DFT results

Within transition-state theory on ωB97M-V//r²SCAN+rVV10, the reaction O-H* + Mo(cht)(CO)3 → O-Mo(CO)3(cht·H)* (Mo(cht)(CO)3 = tricarbonyl(cycloheptatriene)molybdenum) at a full inhibitor layer of acetic acid (bound by AcOH + OH* → C2H3O2* + H2O; 3.4 per nm²) on amorphous SiO2 surface bearing 4.1 OH groups per nm² (in-plane cell area 1.45 nm², pressure of the gas 10 Pa) (remark: not checked against measurements; one patch of a glass that a learned potential made; the slab has a lower form; with estimated vibrations) is found to have a log10[k(250 °C)/s⁻¹] for the adsorbed precursor state reacting of -5.3.